| Compound | Space group | Case | Theory | Remark | Result |
|---|---|---|---|---|---|
| indium lead manganese chloride In2PbMnCl6 | R-3, rhombohedral | neutral In-site vacancy, supercell size: 30 atoms | PBEsol+DMFT | - | largest paramagnetic-state d-shell local moment at long times 4.838 Bohr magnetons; max. instantaneous d moment 4.854 Bohr magnetons |
| BaPb2Br3I3 | P-6, hexagonal | - | PET-OMat-S+D3(BJ) (machine-learned potential) | - | bulk elastic modulus 34 GPa |
| Ag-Cu-In compound Ag2Cu2In | R-3m, rhombohedral | (10-11)-oriented surface, film 10.0 angstroms in thickness | DFT-HSE06 | doubtful: it includes the strain energy of another functional's geometry | surface formation energy 0.48 J m⁻² |
| Ti-W-Al compound Ti2WAl | P4/mmm, tetragonal | (110)-oriented surface, film 6.8 angstroms in thickness | DFT-HSE06 | - | E_vac − EF 4.72 eV |
| Ba2TlPCl2 | P-6m2, hexagonal | - | DFT-PBEsol | doubtful | hole effective mass (harmonic mean over directions) 6.468 mₑ |
| Ti-Nb-Mn-Ru compound TiNbMnRu | F-43m, cubic | (110)-oriented surface, film 4.3 angstroms in thickness | DFT (LDA) | doubtful: it includes the strain energy of another functional's geometry | surface formation energy 3.01 J m⁻² |
| iridium silicide Ir3Si2 | P-3m1, trigonal | Cu incorporated on the Ir sublattice (11-fold site), 1 in every 18 substituted | MACE-MPA-0 (machine-learned potential) | - | energy of substitution 1.26 eV |
| V3MnRe2Co3Pt3 | P-1 | - | DFT-r2SCAN | doubtful | computed bandgap 0.00 eV |
| Hf-Au-Cu-Zn compound Hf3AuCu2Zn3 | P31m, trigonal | neutral antisite Hf on the Cu sublattice, 27-atom supercell, referenced to the pure elements | DFT-PBEsol | - | energy of formation 2.45 eV |
| BaO6Cl2 | Fdd2, orthorhombic | S incorporated on the Cl sublattice, 1 in every 8 substituted | r2SCAN+D3(BJ) | - | total spin magnetic moment of the cell 1 Bohr magnetons; highest spin magnetic moment among all atomic sites 0.149 Bohr magnetons |
| yttrium gallium silicide Y3GaSi3 | Imm2, orthorhombic | neutral Si-site vacancy (7-fold site), supercell size: 35 atoms | DFT-r2SCAN | - | displacement d_max of the most displaced host atom 0.265 angstrom |
| Pt-Cu-Al compound Pt3Cu2Al2 | R3m, rhombohedral | - | WC | - | mean density of states in a window of roughly ±0.4 eV centred on EF 0.450 states/eV per atom |
| ordered In0.625Ga0.375P0.75Sb0.25 | Fmm2, orthorhombic | Sn incorporated on the In sublattice (next to 4 P), 1 in every 10 substituted | DFT-r2SCAN | doubtful | energy of substitution 1.23 eV |
| palladium nickel fluoride PdNiF6 | R-3, rhombohedral | (10-10)-oriented surface, film 7.1 angstroms in thickness | DFT-HSE06 | - | computed bandgap 0.66 eV |
| SrRh6SiAs3 | P-6m2 | neutral Rh interstitial, 33-atom cell, from the pure elements | mBEEF | doubtful: it includes the strain energy of another functional's geometry | energy of formation 3.97 eV |
| Ta-Mo compound TaMo6 | R-3, rhombohedral | Nb incorporated on the Ta sublattice, 1 in every 5 substituted | DFT-HSE06 | - | mean density of states in a window of roughly ±0.4 eV centred on EF 0.414 states/eV per atom |
| silica | P-1, triclinic | Pt incorporated on the Si sublattice (site 1 of 2), 1 in every 12 substituted | DFT (LDA) | - | total spin magnetic moment of the cell 2 Bohr magnetons; highest spin magnetic moment among all atomic sites 0.860 Bohr magnetons |
| Ru-Rh-Pt compound RuRh2Pt | I4/mmm, tetragonal | - | r2SCAN+SOC | - | mean density of states in a window of roughly ±0.2 eV centred on EF 1.069 states/eV per atom; average Fermi velocity 4.528 10⁵ m/s |
| lanthanum scandium titanium oxide LaScTi2O6 | R3, rhombohedral | - | MACE-MPA-0 (machine-learned potential) | - | formation energy per atom -3.26 eV per atom |
| niobium vanadium cobalt germanide NbVCo2Ge2 | Pm, monoclinic | Ni incorporated on the Co sublattice (site 1 of 8), 1 in every 16 substituted | DFT-r2SCAN | - | lattice constant a 7.888 angstrom; b lattice parameter 3.944 angstrom; c lattice constant 11.83 angstrom; mean dopant–neighbour distance over the 8 closest atoms 2.447 angstrom; atomic volume change ΔΩ/Ω0 0.145 % |
| ordered Hf0.4Zr0.4Ti0.2N | I4mm, tetragonal | - | vdW-DF-cx | - | mean density of states in a window of roughly ±0.2 eV centred on EF 0.354 states/eV per atom |
| MoAl4 | Cm | Sn substituting for Al (site 6 of 7), 1 in 24 | r2SCAN+D3(BJ)-ATM+SOC | - | mean density of states in a window of roughly ±0.4 eV centred on EF 0.276 states/eV per atom |
| lanthanum iron gallium germanide La3FeGa3Ge2 | P-62m, hexagonal | (10-10)-oriented surface, film 6.2 angstroms in thickness | DFT-r2SCAN | - | surface formation energy 0.99 J m⁻² |
| Ti-Ag-Zn compound TiAgZn6 | P4/mmm, tetragonal | Au incorporated on the Zn sublattice (next to 2 Ag, 2 Ti and 8 Zn), 1 in every 24 substituted | DFT-HSE06 | - | energy of substitution -0.48 eV |